At the DFT (r2SCAN) level, a neutral N interstitial (N_i) in Ta4Nb2C3 (tantalum niobium carbide) (P31m, No. 157) (27-atom cell) shows an electronic density of states near the Fermi level (within about 0.4 eV) of 0.324 states/eV per atom.
At the SevenNet-0 (machine-learned potential) level, the (11-20) surface of ZrNiGe (zirconium nickel germanide) (P63mc, No. 186) (6.1 Å film) shows a surface formation energy of 1.53 J/m².
At the DFT (PBEsol) level, a neutral Ge interstitial (Ge_i) in BaMg4Ge2Si (P4/mmm, No. 123) (32-atom cell) shows an electronic density of states near the Fermi level (within about 0.4 eV) of 0.248 states/eV per atom.
According to r2SCAN+D3(BJ), As replacing P (AsP) (site 2 of 2) in HgP2 (mercury phosphide) (Cm, No. 8) (1 in 24) has a substitution energy of 0.07 eV.
According to DFT (r2SCAN), the Cr-Pt compound CrPt (P4/mmm, No. 123) (remark: not the ground state) has a net magnetic moment μ of 1.34 Bohr magnetons per atom.
At the DFT (PBEsol) level, the Ti-Ta-Al compound Ti3TaAl8 (Amm2, No. 38) shows an electronic density of states near the Fermi level (within about 0.4 eV) of 0.445 states/eV per atom.
At the r2SCAN+SOC level, the (100) surface of Mg-Hf-Zn compound MgHfZn (P4/nmm, No. 129) (4.8 Å film) shows an electronic density of states near the Fermi level (within about 0.2 eV) of 0.290 states/eV per atom.
According to r2SCAN+SOC, a neutral Ga vacancy (next to 2 Ga and 8 Nb) in Nb10Ga3Sn3 (P1) (32-atom cell) has an electronic density of states near the Fermi level (within about 0.4 eV) of 0.628 states/eV per atom.